With RPBE//rev-vdW-DF2, we obtain for the bond-breaking step HCOOH* → CHOH* + oxygen adatom on molybdenum (321) with a preadsorbed N(CH3)2 density of 3.6 nm⁻² (lateral cell area: 1.11 nm²) (remark: not checked against measurements; an adsorbed state may be short-lived) a ΔE_rxn (species adsorbed separately) of -0.86 eV. Calculations on the reaction Si-O + HCl → Si-Cl + H-O of one molecule with one Si-O bond in non-crystalline MgSiO3 (at one 1.55 Å bond chosen for a low-energy saddle point, where the Si under attack has 4 O neighbours and the leaving O has 1 Si and 1 Mg, its other bond lying at 151° to this one) with PBE0-D3(BJ) on r2SCAN+rVV10 geometries (remark: the same calculation in r2SCAN+rVV10 missed its lab check on reaction energies; a learned potential made the glass; other bonds change too; the search is unsure in glasses with a metal; the molecule falls apart with no barrier; the attacked bond doesn't fully break) yield an energy change on reaction, starting from the free gas and the gas-free glass (negative when favoured) of 0.19 eV. Calculations on the bond-breaking step that turns adsorbed Hf(NH)F3 into adsorbed HfNF3 plus hydrogen adatom on Hf/N-terminated HfN(100) with optB88-vdW//rev-vdW-DF2 (remark: this method puts whole depositions too far uphill) yield a ΔE_rxn (species adsorbed separately) of 0.09 eV. Calculations on the reaction (MeCp)* → cyclo[C(CH2)CHCHCHCH]* + H* on Al-terminated D023-ZrAl3(110) with optB88-vdW//rev-vdW-DF2 (remark: not checked against measurements) yield a ΔE_rxn (species adsorbed separately) of 0.32 eV. Calculations on the reaction CHCHCHC* → CCHCHC* + H* on Al-terminated Ni2Al3(10-11) with r2SCAN+rVV10//rev-vdW-DF2 (remark: not checked against measurements) yield a ΔE_rxn (species adsorbed separately) of 0.25 eV. With RPBE//r2SCAN+rVV10, we obtain for the reaction InCl3(g) → InCl2* + Cl* (dissociative adsorption; the two halves go to neighbouring atoms of two dimers in one row) at whichever two nearby dimer atoms give the lowest path (bare Ge and bare Ge) on bare Ge(001)-2×1 surface (lateral cell area of 2.56 nm²) (remark: not checked against measurements; a state with two lone dangling bonds may have a lower, spin-polarized form; other bonds change too) an overall reaction energy, from the separated reactants to the product of -1.50 eV. With rev-vdW-DF2//r2SCAN+rVV10, we obtain for the etch step (*Si)2SiBr2 → the surface without it + SiBr2(g) (SiBr2 leaving; once the site has reacted with 1 Br2) on Si(100)-(2×1):Br with one Br on each dimer atom (A = 1.18 nm² per surface cell) (remark: not checked against measurements; includes the strain of a crowded layer; one ligand starts as a bridge to another atom; other bonds change too) a reaction energy to the adsorbed products, before desorption of 0.03 eV. Calculations on NO* dissociation to N* and O* on the Pt(111) surface with r2SCAN+rVV10//rev-vdW-DF2 (remark: not checked against measurements) yield a ΔE_rxn (species adsorbed separately) of -0.35 eV. With ωB97M-V//r2SCAN+rVV10, we obtain for the ligand transfer F* + Ga(NMe2)3 → NMe2* + GaF(NMe2)2, which hands NMe2 to a top Al atom (originally bonded to 3 O and 3 F) on fluorine-passivated α-Al2O3(0001) with 15.3 fluorine atoms per nm² (A = 1.37 nm² per surface cell) (remark: not checked against measurements; a surface atom is also pulled from its site; the product has a lower form) a ΔE (separated reactants → separated products) of 2.68 eV. With RPBE//rev-vdW-DF2, we obtain for the reaction Ti(NH2)Cp2* + H* → Ti(NH2)(Cp)* + CpH* on N/Ti-terminated TiN(100) (remark: this method puts whole depositions too far uphill) a ΔE_rxn (species adsorbed separately) of -0.11 eV. With r2SCAN+rVV10//rev-vdW-DF2, we obtain for the reaction Ni(CH2CHCH2)(Cp)* → Ni(cyclo[CCHCHCHCH])(CH2CHCH2)* + H* on Al-terminated NiAl(100) (remark: this method puts whole depositions too far uphill; an adsorbate's ring lies on the surface, and has nearly left its metal) a ΔE_rxn (species adsorbed separately) of -0.69 eV. Calculations on the reaction Ti(N(CH3)2)* + H* → Ti* + HN(CH3)2* on Si/Ti-terminated Ti5Si3(0001) with rev-vdW-DF2 (remark: this method puts whole depositions too far uphill; the program warned about an electronic state) yield a ΔE_rxn (species adsorbed separately) of 1.57 eV. With optB88-vdW//rev-vdW-DF2, we obtain for the surface reaction CHCHCCCHCHCC(ads) + O(ads) → CCHCCCHCHCC(ads) + OH(ads) on Rh(100) (remark: not checked against measurements) a ΔE_rxn (species adsorbed separately) of 0.14 eV. Calculations on the reaction Al-O + HCl → Al-Cl + H-O of one molecule with one Al-O bond in amorphous HfAl2O5 (at one 1.8 Å bond picked for a low transition state and for a low product, with the attacked Al bonded to 4 O, and the leaving O to 3 Al at angles of 120° and 131° to the bond) with r2SCAN+rVV10 (remark: this method missed its lab check on reaction energies; a learned potential made the glass; other bonds change too; the search is unsure in glasses with a metal; the molecule falls apart with no barrier; includes a lasting rearrangement of the glass) yield an energy change on reaction, starting from the free gas and the gas-free glass (negative when favoured) of -0.41 eV. With rev-vdW-DF2 on r2SCAN+rVV10 geometries, we obtain for the reaction In-O + HF → In-F + H-O of one molecule with one In-O bond in non-crystalline InGaZnO4 (mean of representative bonds, n = 3) (remark: the same calculation in r2SCAN+rVV10 missed its lab check on reaction energies; a learned potential made the glass; the search is unsure in glasses with a metal; at some sites the attacked bond doesn't fully break) an energy change on reaction, starting from the free gas and the gas-free glass (negative when favoured) of 0.16 eV. With rev-vdW-DF2, we obtain for the bond-breaking step that turns adsorbed RuCl3 into adsorbed RuCl2 plus chlorine adatom on Al/Ru-terminated RuAl(110) (remark: this method puts whole depositions too far uphill) a ΔE_rxn (species adsorbed separately) of -0.45 eV.